Q: What does r2SCAN+D3(BJ) give for the (100) surface of Cd3SeS2 (Imm2) (10.4 Å film)?
A: The ionization energy is 6.1 eV.